DFT-HSE06 predicts that the complex formed by carbon replacing nitrogen and a nitrogen-site vacancy in wurtzite aluminium nitride (charge +1, spin 1/2, about Cs symmetry, nucleus: Al with 4 N at 1.89 Å, 3.13 Å from the atom with the most spin) (remark: the isotropic part lacks core polarization) has an isotropic ²⁷Al hyperfine coupling a of 8.49 MHz and an axial ²⁷Al hyperfine coupling b (A∥ = a + 2b) of 0.36 MHz. DFT-HSE06 predicts that the complex formed by nitrogen replacing oxygen and a hydrogen interstitial in α-aluminum(III) oxide (charge -1, spin 1/2, about C1 symmetry, nucleus: Al with 6 O at 1.88 to 1.97 Å and 1 H at 1.93 Å, 1.93 Å from the atom with the most spin) (remark: this charge is never the stable one; the isotropic part lacks core polarization) has an isotropic ²⁷Al hyperfine coupling a of -26.1 MHz and an axial ²⁷Al hyperfine coupling b (A∥ = a + 2b) of 3.34 MHz.